Simulation summary

PET-MAD-S 1.6 (machine-learned potential) predicts that PbZnS2(11-20) (R3m, #160) (5.8 Å slab) has a γ_surf of 0.4 J m-2.
PBEsol predicts that VMoCo2Si2(100) (Pmn21, #31) (3.5 Å slab) has a γ_surf of 3.0 J m-2.
CHGNet 0.3.0 (machine-learned potential) predicts that beta-Ta2N(10-10) (18.2 Å slab) has a γ_surf of 1.6 J m-2.
LDA gives tetragonal Fe2As(100) (P4/nmm, #129) (9.2 Å slab) (remark: doubtful: it includes the strain energy of another functional's geometry) a γ_surf of 2.1 J m-2.
PBEsol gives simple cubic Ge(111) (9.2 Å slab) a γ_surf of 1.0 J m-2. As measured, Ge (Fd-3m) has a surface energy of 1.1 J/m² ((111) face).
r2SCAN gives MgCd2O3(11-20) (P3m1, #156) (7.0 Å slab) a γ_surf of 1.0 J m-2.
PBE gives GaAlNAs(11-20) (R3m, #160) (3.6 Å slab) a γ_surf of 0.2 J m-2.
PBE gives β-MnO2(100) (P42/mnm, #136) (11.1 Å slab) (remark: not the ground state) a γ_surf of 0.8 J m-2.
MACE-MPA-0 (machine-learned potential) predicts that delafossite CuInO2(11-20) (8.4 Å slab) has a γ_surf of 0.8 J m-2.
PBEsol gives Sr2ZrTiO6(100) (I4/m, #87) (8.4 Å slab) a γ_surf of 1.1 J m-2.
PET-OMat-S (machine-learned potential) predicts that the (110) surface of chalcopyrite AgGaS2 (I-42d) (8.2 Å film) has a γ_surf of 0.3 J m-2.
MACE-MPA-0 (machine-learned potential) predicts that gamma-TiCu(110) (P4/nmm, #129) (4.4 Å slab) has a γ_surf of 1.6 J m-2.
revPBE predicts that ordered AlP0.5As0.5(11-20) (R3m, #160) (3.9 Å slab) (remark: doubtful: it includes the strain energy of another functional's geometry) has a γ_surf of 0.5 J m-2.
r2SCAN gives α-YC2(100) (9.1 Å slab) a γ_surf of 1.4 J m-2.
PBEsol predicts that GeSi2N4(010) (P21/m, #11) (7.4 Å slab) has a γ_surf of 2.6 J m-2.
LDA predicts that the (100) surface of RuCuAl4 (I422) (8.9 Å film) (remark: doubtful: it includes the strain energy of another functional's geometry) has a γ_surf of 2.0 J m-2.
LDA predicts that CoPtSi2(010) (Pmc21, #26) (17.7 Å slab) (remark: doubtful: it includes the strain energy of another functional's geometry) has a γ_surf of 2.6 J m-2.
PBEsol gives FeNiB2(110) (Amm2, #38) (5.2 Å slab) a γ_surf of 2.4 J m-2.
MS2 predicts that BaCuTeF(100) (P4/nmm, #129) (6.5 Å slab) (remark: doubtful: it includes the strain energy of another functional's geometry) has a γ_surf of 0.4 J m-2.
PBE gives zincblende CdO(110) (14.6 Å slab) a γ_surf of 0.7 J m-2. In the lab, CdO (Fm-3m) shows a mean surface energy of 0.5 J/m² (rough surface enthalpy from heat of dissolution of powder, heat of solution calorimetry).
r2SCAN gives ReSTe(001) (F-43m, #216) (5.1 Å slab) (remark: doubtful: it includes the strain energy of another functional's geometry) a γ_surf of 0.6 J m-2.
LDA predicts that MoRuN2(100) (Pnnm, #58) (4.9 Å slab) (remark: doubtful: it includes the strain energy of another functional's geometry) has a γ_surf of 1.3 J m-2.
PBEsol gives the (111) surface of In (Im-3m) (7.7 Å film) (remark: doubtful: it includes the strain energy of another functional's geometry) a γ_surf of 0.4 J m-2. In experiments on In (phase not stated), the mean surface energy is 0.674 J/m² (high temperature, printed temperature unit doubtful).
PBE predicts that Ba4HgCdSn2(10-10) (R-3m, #166) (3.5 Å slab) has a γ_surf of 0.5 J m-2.